Simulation summary

* InTiSc₂ in P4/mmm: DFT (PBEsol) Debye temperature from elastic wave velocities 339.4 K
* Pt3PdCo4 in P4mm, spins ferromagnetic: HSEsol calculated band gap 0.00 eV
* CoGe₂ in Cmce: DFT (PBEsol) B_0 147 GPa
* TlAuI₄ in C2/m, P = 2 GPa: DFT (r2SCAN) optical absorption threshold at 10 per micron 1.181 eV, reflectance (589 nm) 29.09 %, index of refraction n for 589 nm light 1.992, extinction coefficient k at 589 nm 1.511, index of refraction n for 193 nm light 1.442, extinction coefficient k at 193 nm 1.617